## Re2Al (#139), Al_Re-V_Re pair
r2SCAN results
remark: not checked against measurements; uses lower magnetic states in which it wasn't relaxed
migration volume (in the basal plane): 3.1 Å³
Vineyard attempt frequency (in the basal plane): 39 THz
magnitude of the saddle's imaginary frequency (in the basal plane): 1.9 THz

## ZrSi (Cmcm), interstitial Zr
r2SCAN results
remark: not checked against measurements; its lowest form is Zr on Si's site plus Si interstitial; a lower path may exist
migration volume (along a): -1.7 Å³
Vineyard attempt frequency (along a): 10 THz
magnitude of the saddle's imaginary frequency (along a): 2.3 THz

## NiSi (Pnma), interstitial Si
r2SCAN results
remark: not checked against measurements; its lowest form is Si on Ni's site plus Ni interstitial
migration volume (along b): -0.2 Å³
Vineyard attempt frequency (along b): 26 THz
magnitude of the saddle's imaginary frequency (along b): 3.1 THz

## AuAl (#11), Al_Au-V_Au pair, angle between the a and c axes of 92°
r2SCAN results
remark: not checked against measurements; a lower path may exist
migration volume (along b): 1.8 Å³
Vineyard attempt frequency (along b): 3.1 THz
magnitude of the saddle's imaginary frequency (along b): 1.1 THz

## calcium disilicide (#166), V(Si)
r2SCAN results
remark: not checked against measurements
migration volume (in the basal plane): -7.8 Å³
Vineyard attempt frequency (in the basal plane): 31 THz
magnitude of the saddle's imaginary frequency (in the basal plane): 3.9 THz

## niobium trialuminide (#139), V(Nb), D0_22 structure
r2SCAN results
remark: not checked against measurements; a lower path may exist
migration volume (in the basal plane): 3.3 Å³
Vineyard attempt frequency (in the basal plane): 370 THz
magnitude of the saddle's imaginary frequency (in the basal plane): 1.9 THz

## Cu3Al (Pmmn), Al vacancy, with the a axis shorter than b
r2SCAN results
remark: not checked against measurements; its lowest form is Cu vacancy plus Cu on Al's site
migration volume (along a): 2.8 Å³
Vineyard attempt frequency (along a): 5.1 THz
magnitude of the saddle's imaginary frequency (along a): 2.5 THz

## dinickel silicide (#62), V_Ni-V_Si divacancy
r2SCAN results
remark: not checked against measurements; a lower path may exist
migration volume (along a): 0.5 Å³
Vineyard attempt frequency (along a): 25 THz
magnitude of the saddle's imaginary frequency (along a): 4.5 THz

## lanthanum disilicide (#141), V_La-V_Si divacancy
r2SCAN results
remark: not checked against measurements; a lower path may exist
migration volume (along c): 7.0 Å³
Vineyard attempt frequency (along c): 5.0 THz
magnitude of the saddle's imaginary frequency (along c): 1.4 THz

## Mo3Si (Pm-3n), interstitial Mo
r2SCAN results
remark: not checked against measurements; its lowest form is Mo on Si's site plus Si interstitial
migration volume: 1.3 Å³
Vineyard attempt frequency: 1.4 THz
magnitude of the saddle's imaginary frequency: 3.0 THz

## ScSi (Cmcm), Sc vacancy
r2SCAN results
remark: not checked against measurements
migration volume (along a): 5.8 Å³
Vineyard attempt frequency (along a): 16 THz
magnitude of the saddle's imaginary frequency (along a): 3.9 THz

## CuAl2 (I4/mcm), interstitial Al
r2SCAN results
remark: not checked against measurements; its lowest form is Al on Cu's site plus Cu interstitial
migration volume (in the basal plane): 3.2 Å³
Vineyard attempt frequency (in the basal plane): 4.2 THz
magnitude of the saddle's imaginary frequency (in the basal plane): 2.4 THz

## Os2Al3 (#139), Al(i)
r2SCAN results
remark: not checked against measurements; a lower path may exist; uses lower magnetic states in which it wasn't relaxed
migration volume (along c): 1.6 Å³
Vineyard attempt frequency (along c): 1.2 THz
magnitude of the saddle's imaginary frequency (along c): 3.4 THz

## purple plague (#225), Au(i)
r2SCAN results
remark: not checked against measurements
migration volume: 7.7 Å³
Vineyard attempt frequency: 1.1 THz
magnitude of the saddle's imaginary frequency: 1.6 THz

## Al8Mo3 (C2/m), Mo vacancy, cell with β = 101°
r2SCAN results
remark: not checked against measurements; a lower path may exist; uses lower magnetic states in which it wasn't relaxed; the path runs obliquely to this direction
migration volume (along a): 4.1 Å³
Vineyard attempt frequency (along a): 1300 THz
magnitude of the saddle's imaginary frequency (along a): 2.8 THz

## Al2Sc (Fd-3m), interstitial Sc
r2SCAN results
remark: not checked against measurements; its lowest form is Sc on Al's site plus Al interstitial; a lower path may exist
migration volume: -9.6 Å³
Vineyard attempt frequency: 23 THz
magnitude of the saddle's imaginary frequency: 1.5 THz